DFT results

crystal & symmetry & system & method & remark & result & measured \\
\hline
WC-type tungsten mononitride & - & (11$\bar{2}$0) surface, film thickness 4.3 Å & DFT (LDA) & - & WF 4.42 eV & WN (phase not stated): work function = 5 eV (capacitor top electrode material) \\
ordered Sn$_{0.5}$Ge$_{0.5}$S$_{0.5}$Te$_{0.5}$ & #8 & - & DFT-PBE & - & m$_{e}$* 0.23 mₑ & - \\
ordered Al$_{0.75}$In$_{0.25}$P & #215 & - & PBE+D3(BJ) & doubtful: it includes the strain energy of another functional's geometry & mixing energy relative to InP and AlP in the F$\bar{4}$3m structure 10.87 meV atom⁻¹ & - \\
NbTi$_{2}$N$_{3}$ & #47 & C$_{N}$ (site 3 of 4), 16.7% C doping & rSCAN & - & N(E) within ~0.4 eV of E$_{F}$ 0.402 states/eV per atom & - \\
Ba2LaNbO6 & C2/m & (010) surface, 6.1 Å film & DFT-PBEsol & doubtful: it includes the strain energy of another functional's geometry & surface energy per unit area 0.97 J/m² & - \\
Sn$_{2}$ZrGeO$_{8}$ & #82 & - & DFT-r2SCAN & doubtful: it includes the strain energy of another functional's geometry & mixing energy relative to Zr$_{3}$GeO$_{8}$ and Sn$_{3}$GeO$_{8}$ in the I$\bar{4}$2m structure 6.853 meV atom⁻¹ & - \\
zinc blende aluminum phosphide & - & (110) surface, film thickness 7.7 Å & DFT-PBE & - & calculated lowest direct bandgap 1.817 eV & bulk AlP (F-43m): smallest direct gap = 3.62 eV \\
Ga$_{4}$Ti$_{2}$Y & #139 & (101) surface, film thickness 4.2 Å & DFT-r2SCAN & doubtful: it includes the strain energy of another functional's geometry & surface energy per unit area 1.51 J/m² & - \\
B2 ruthenium monosilicide & - & (110) surface, film thickness 12.4 Å & DFT-PBEsol & - & surface energy per unit area 1.87 J/m² & - \\
MnLiF$_{3}$ & #148 & Ni$_{Li}$, 1 out of 8 & DFT-PBEsol & - & total spin magnetic moment of the cell 1 Bohr magnetons; largest atomic spin magnetic moment 4.521 Bohr magnetons & - \\
HfSnS2Se2 & P2/m & neutral Sn interstitial, 24-atom cell, from the pure elements & DFT (LDA) & doubtful: it includes the strain energy of another functional's geometry & defect formation energy -0.67 eV & - \\
VNb$_{2}$TaO$_{8}$ & #2 & - & CHGNet 0.3.0 (machine-learned potential) & doubtful: the cell and its end members may not have kept one structure & mixing energy relative to TaNb$_{3}$O$_{8}$ and TaV$_{3}$O$_{8}$ in the C2/m structure -91.36 meV atom⁻¹ & - \\
Cd$_{3}$SeTe$_{2}$ & #119 & (100) surface, film thickness 9.0 Å & SevenNet-0 (machine-learned potential) & - & surface energy per unit area 0.18 J/m² & - \\
monoclinic barium bismuthate & #12 & - & DFT-PBE & - & lattice constant a 10.74 Å; unit cell dimension b 6.215 Å; cell length c 6.260 Å & a = 4.354 Å (perovskite, pseudo-cubic cell parameter of monoclinic crystal, powder x-ray diffraction, on the paper's own axes) \\
TaSiC$_{2}$ & #160 & V$_{Ta}^{×}$, 28-atom simulation cell & DFT-PBEsol & - & mean outward NN displacement Δr around the defect 0.074 Å; largest displacement of a host atom 0.078 Å & - \\
Ir3Ni2PtCu3 & P31m & - & DFT-PBE & - & V/N 13.2 Å3/atom & - \\